Simulation summary

AlN (wurtzite), Y content 16.7% of cation sites, (0001) film, in-plane biaxial strain -1%, a single quasi-random Al$_{40}$Y$_8$N$_{48}$ configuration by DFT (LDA) (remark: not checked against measurements) => lattice constant a 3.174 Å, lattice constant c 5.074 Å
polar orthorhombic ZrO$_2$ with Ge substituting for 9.38% of the cations, fully relaxed Zr$_{29}$Ge$_3$O$_{64}$ supercell, one special quasi-random structure by DFT (PBEsol) (remark: not checked against measurements; the polar phase is strongly distorted) => lattice constant a 5.289 Å, lattice constant b 5.016 Å, lattice constant c 5.056 Å
wz-ZnO:Na,Al with 16.7% Na and 16.7% Al as percentages of all cation sites, fully relaxed Zn$_{32}$Na$_8$Al$_8$O$_{48}$ supercell, one special quasi-random structure by DFT (LDA) (remark: not checked against measurements) => lattice constant a 3.220 Å, lattice constant c 5.132 Å
polar o-phase (Pca21) ZrO$_2$ containing uncompensated O vacancies at a site concentration of 3.12%, no external stress, supercell composition Zr$_{32}$O$_{62}$ by r2SCAN+rVV10 (remark: not checked against measurements) => lattice constant a 5.269 Å, lattice constant b 5.063 Å, lattice constant c 5.064 Å
Ba$_2$Mg$_{17}$ [#166] by DFT (r2SCAN) => lattice constant a (hexagonal axes) 10.625 Å, lattice constant c (hexagonal axes) 15.533 Å
layered hexagonal phase of AlN with a scandium cation fraction of 27.1%, constrained to stay flat, pinned to the wurtzite polymorph's (0001) surface mesh, biaxial in-plane strain of 0%, cation disorder from a single Al$_{35}$Sc$_{13}$N$_{48}$ SQS by DFT (LDA) (remark: not checked against measurements) => lattice constant a 3.211 Å, lattice constant c 4.399 Å
CaPdSn [Pnma], axes b < a < c by DFT (r2SCAN) => lattice constant a 7.362 Å, lattice constant b 4.637 Å, lattice constant c 7.967 Å
wz-GaN:Ca,Ti with 25% Ca and 25% Ti as percentages of all cation sites, fully relaxed Ga$_{24}$Ca$_{12}$Ti$_{12}$N$_{48}$ supercell, one special quasi-random structure by r2SCAN+rVV10 (remark: not checked against measurements) => lattice constant a 3.371 Å, lattice constant c 5.237 Å
polar o-phase (Pca21) Hf$_{0.5}$Zr$_{0.5}$O$_2$ containing uncompensated O vacancies at a site concentration of 6.25%, fully relaxed Hf$_{16}$Zr$_{16}$O$_{60}$ supercell, one special quasi-random structure by r2SCAN+rVV10 (remark: not checked against measurements) => lattice constant a 5.246 Å, lattice constant b 5.043 Å, lattice constant c 5.020 Å
MgO in the rock-salt structure, stress-free, space group Fm-3m, pseudocubic axes a ≤ b ≤ c by DFT (LDA) (remark: this method missed its lab check) => lattice constant a 4.162 Å, lattice constant b 4.162 Å, lattice constant c 4.162 Å, volume per formula unit 18.02 Å³
wurtzite AlN with Sr on 8.33% of the cation sites and Ti on 8.33% of the cation sites, stress-free, one quasi-random Al40Sr4Ti4N48 cell by r2SCAN+rVV10 (remark: not checked against measurements) => lattice constant a 3.193 Å, lattice constant c 5.062 Å
layered hexagonal (held flat) AlN with B on 16.7% of the cation sites, clamped to the wurtzite phase's (0001) plane at 0% biaxial strain, one quasi-random Al40B8N48 cell by DFT (LDA) (remark: not checked against measurements) => lattice constant a 3.002 Å, lattice constant c 4.700 Å
rock-salt ZrN [Fm-3m] by DFT (PBEsol) => lattice constant a 4.552 Å; vs observed: a = 4.61 Å (rock salt)
wz-AlN:Be,Zr with 12.5% Be and 12.5% Zr as percentages of all cation sites, fully relaxed Al$_{36}$Be$_6$Zr$_6$N$_{48}$ supercell, one special quasi-random structure by r2SCAN+rVV10 (remark: not checked against measurements) => lattice constant a 3.157 Å, lattice constant c 4.925 Å
layered hexagonal (held flat) GaN with Sc on 33.3% of the cation sites, stress-free, one quasi-random Ga32Sc16N48 cell by r2SCAN+rVV10 => lattice constant a 3.451 Å, lattice constant c 4.541 Å
TiO$_2$ in the rutile structure with Al on 2 of the Ti sites and 1 O site left vacant in 16 formula units, (110) layer lattice-matched by strain to IrO$_2$, lowest in energy of the arrangements tried, Cm space group, parent rutile cell axes with a ≤ b by r2SCAN+rVV10 (remark: not checked against measurements; the rutile cell can't hold a distortion that may lower it; for one orientation of the dopants) => lattice constant a 4.466 Å, lattice constant b 4.466 Å, lattice constant c 3.161 Å, volume per formula unit 31.52 Å³, largest deviation of a cell angle from 90° 0.9 degrees